DFT results

## Co(0001): H<sub>2</sub>* → 2 H*
RPBE//rev-vdW-DF2 results
remark: not checked against measurements
reaction energy with each species adsorbed separately: -0.78 eV

## clean (0001) facet of Ru, reaction TaCl5 → TaCl4* + Cl*, 1.01 nm² surface unit cell
rev-vdW-DF2//r2SCAN+rVV10 results
remark: not checked against measurements
reaction energy to the adsorbed products relative to the separated reactants (annealed surface): -4.12 eV

## amorphous SiO2 with 1.4 free OH per nm², etch step (*O)3Si(OH) + HF(g) + HF(g) → (*O)2SiF(OH) + *OH + HF(g) (HF breaking the Si-O back bond, with a second HF as the proton's relay), at the Si that starts bonded to O at 1.62, O at 1.63, O at 1.65 and O at 1.66 Å, whose 1.66 Å bond breaks, 1.45 nm² cell
HSE06-D3(BJ)//r2SCAN+rVV10 results
remark: not checked against measurements; one patch of a glass that a learned potential made; one site of one small amorphous model; the surface is metastable, as it has a lower form
relative energy of the separated products (separated reactants = 0): -2.01 eV
ΔE (separated reactants → adsorbed products): -2.47 eV
desorption energy E<sub>des</sub> of the volatile product: 0.46 eV

## amorphous HfO2 with 6.7 OH per nm², reaction O-H* + HfCp(OMe)3 → O-Hf(C5H5)(OMe)2* + MeOH (HfCp(OMe)3 = (cyclopentadienyl)trimethoxohafnium) at a full inhibitor layer of bis(dimethylamino)dimethylsilane (bound by SiMe2(NMe2)2 + H* → SiC4H12N* + C2H7N; 1.7 per nm²), 1.19 nm² cell
r2SCAN+rVV10 results
remark: not checked against measurements; includes a rearrangement of the surface; one patch of a glass that a learned potential made
ΔE<sub>rxn</sub> (separated reactants → adsorbed products): -0.93 eV
overall energy change of reaction from isolated reactants to isolated products: -0.20 eV

## silicon-rich a-SiN:H ([H] = 13 at.%, cell composition Si<sub>52</sub>N<sub>56</sub>H<sub>16</sub>), reaction Si-Si + HF → Si-F + H-Si of one molecule with one Si-Si bond, single site chosen for a low-energy TS: bond length 2.6 Å, Si under attack bound to 2 N and 2 Si, departing Si bound to 1 N and 3 Si with angles of 109°, 112° and 126° to that bond
rev-vdW-DF2 on r2SCAN+rVV10 geometries results
remark: the same calculation in r2SCAN+rVV10 missed its lab check on reaction energies; the glass is a bond-switching model
net reaction energy E<sub>rxn</sub> (reference: molecule in vacuum and empty glass matrix, negative values favorable): -1.26 eV

## amorphous ZrO2, reaction Zr-O + H2 → Zr-H + H-O of one molecule with one Zr-O bond, mean over 3 typical bonds
PBE0-D3(BJ) on r2SCAN+rVV10 geometries results
remark: the same calculation in r2SCAN+rVV10 missed its lab check on reaction energies; a learned potential made the glass; the search is unsure in glasses with a metal; at some sites the attacked bond doesn't fully break
net reaction energy E<sub>rxn</sub> (reference: molecule in vacuum and empty glass matrix, negative values favorable): 1.28 eV

## the reaction SiCl3* → SiCl2* + Cl* on Mo/Si-terminated tetragonal MoSi2(110)
optB88-vdW//rev-vdW-DF2 results
remark: not checked against measurements
reaction energy with each species adsorbed separately: -0.08 eV

## the reaction CH2N* → HCN* + H* on Si-terminated MnP-type RhSi(011) (axes b < a < c)
r2SCAN+rVV10//rev-vdW-DF2 results
remark: not checked against measurements
reaction energy with each species adsorbed separately: 0.27 eV

## amorphous La2Si2O7, reaction Si-O + H2O → Si-OH + H-O of one molecule with one Si-O bond, at one 1.61 Å bond picked for a low transition state, with the attacked Si bonded to 4 O, and the leaving O to 1 Si and 2 La at angles of 115° and 144° to the bond
rev-vdW-DF2 on r2SCAN+rVV10 geometries results
remark: the same calculation in r2SCAN+rVV10 missed its lab check on reaction energies; a learned potential made the glass; other bonds change too; the search is unsure in glasses with a metal; the attacked bond doesn't fully break
net reaction energy E<sub>rxn</sub> (reference: molecule in vacuum and empty glass matrix, negative values favorable): -0.02 eV

## the reaction SiCl2I* → SiClI* + Cl* on Ni/Si-terminated NiSi(111)
rev-vdW-DF2 results
remark: not checked against measurements; the surface itself rearranges; a bond is so stretched that an adsorbate may be little more than its pieces
reaction energy with each species adsorbed separately: -0.68 eV

## bare Mo(110), reaction TiCl3* → TiCl2* + Cl* (further dissociation; following TiCl4 → TiCl3* + Cl*; the grafted Ti is bonded to three Mo of the surface), 1.12 nm² cell
rev-vdW-DF2//r2SCAN+rVV10 results
remark: not checked against measurements
reaction energy (ΔE<sub>rxn</sub>): -0.05 eV
ΔE<sub>r</sub> to the product at the lowest-energy site found: -0.26 eV

## CHNH<sub>2</sub>* → CNH<sub>2</sub>* + H* on C49 TiSi<sub>2</sub>(021) (Si-terminated, a < c < b setting)
RPBE//rev-vdW-DF2 results
remark: not checked against measurements
reaction energy with each species adsorbed separately: 0.16 eV

## Si(111), with one H on each top Si atom, etch step (*Si)SiCl3 + HCl(g) → *SiH + SiCl4(g) (HCl breaking the last Si-Si back bond; once the site has reacted with 2 HCl), 1.15 nm² cell
r2SCAN+rVV10 results
remark: not checked against measurements; other bonds change too
ΔE<sub>rxn</sub> (separated reactants → adsorbed products, before desorption): -0.85 eV

## WBr5 + H → WBr4 + HBr reaction with all species adsorbed on W(110)
RPBE//rev-vdW-DF2 results
remark: this method puts whole depositions too far uphill
reaction energy with each species adsorbed separately: 1.33 eV

## the reaction SiFCH3* → SiCH3* + F* on Co/Si-terminated CoSi(100)
rev-vdW-DF2 results
remark: not checked against measurements
reaction energy with each species adsorbed separately: 0.27 eV

## the reaction SiH2F* → SiH2* + F* on Si-terminated CoSi2(111)
optB88-vdW//rev-vdW-DF2 results
remark: not checked against measurements
reaction energy with each species adsorbed separately: 0.15 eV

## bare cubic TaN(100), distorted, reaction MoO2Cl2 → MoO2Cl* + Cl*, 1.54 nm² surface unit cell
r2SCAN+rVV10 results
remark: not checked against measurements; a structure isn't fully relaxed; the ideal slab's distortion is peculiar to this cell; the product is barely a minimum
ΔE<sub>rxn</sub> (separated reactants → adsorbed products): -5.95 eV

## clean Ge(111)-2×2 with adatoms, reaction BH3(g) → BH2* + H* (dissociative adsorption; BH2 goes to the Ge rest atom and H to the Ge adatom) at an adatom and the nearest rest atom (bare Ge and bare Ge), 1.66 nm² cell
rev-vdW-DF2//r2SCAN+rVV10 results
remark: not checked against measurements; other bonds change too
reaction energy relative to the separated reactants: -0.34 eV

## cyclo[CH(O)CH<sub>2</sub>CH<sub>2</sub>CHCHCH]* + * → cyclo[CH(O)CH<sub>2</sub>CHCHCHCH]* + H* over Rh(111)
optB88-vdW//rev-vdW-DF2 results
remark: not checked against measurements
reaction energy with each species adsorbed separately: -0.09 eV

## decomposition of surface-bound Al(CH<sub>3</sub>O)(CH<sub>3</sub>) to surface-bound Al(CH<sub>3</sub>) and CH<sub>3</sub>O on aluminum-terminated Al<sub>3</sub>Ta(110)
optB88-vdW//rev-vdW-DF2 results
remark: this method puts whole depositions too far uphill
reaction energy with each species adsorbed separately: 0.67 eV

## clean TiN(100) surface, reaction MoCl5 → MoCl4* + Cl* at a full inhibitor layer of hexanethiol (bound by HexSH → C6H13S* + ½ H2; 5.6 per nm²), 1.78 nm² surface unit cell
optB88-vdW//r2SCAN+rVV10 results
remark: not checked against measurements; other bonds change too; the inhibitors move aside, over an unknown barrier
ΔE<sub>rxn</sub> (separated reactants → adsorbed products): 0.26 eV

## hydroxylated wurtzite ZnO(0001) with 5.6 bridging OH/nm², reaction OH* + MeSO3H → O3SMe* + H2O (surface group's replacement), surface cell area 1.08 nm²
rev-vdW-DF2//r2SCAN+rVV10 results
remark: not checked against measurements; the polar slab has an unscreened field
ΔE<sub>rxn</sub> from the separated reactants to the separated products, at the most favourable site found: -1.52 eV

## the reaction IrO(EtCp)* → IrO* + (EtCp)* on Ir(111)
rev-vdW-DF2 results
remark: this method puts whole depositions too far uphill
reaction energy with each species adsorbed separately: -0.60 eV

## surface decomposition of SiH<sub>2</sub>Cl<sub>2</sub>* to SiHCl<sub>2</sub>* + H* on the Si termination of tetragonal-phase WSi<sub>2</sub>(112)
rev-vdW-DF2 results
remark: not checked against measurements
reaction energy with each species adsorbed separately: -1.25 eV